Formula, Case, Functional, Remark, Shortest bond length Al-Ru [Å], Longest bond length Al-Ru [Å], Shortest bond length Al-Al [Å], Longest bond length Al-Al [Å], Shortest bond length Al-C (to the adsorbate) [Å], Longest bond length Al-C (to the adsorbate) [Å]
clean (110) surface of RuAl, "surface Al atom (bonded to 6 Ru and 3 Al, and to 2 C and Co of the adsorbate; 0.2 Å below the adsorbate-free surface's top heavy atom) beside intact adsorbed dicobalt hexacarbonyl tert-butylacetylene, coverage 1.00 × 10¹⁴ cm⁻²", r2SCAN+rVV10, "at best metastable, as a reacted form is lower", 2.45, 2.63, 2.87, 2.92, 2.24, 2.27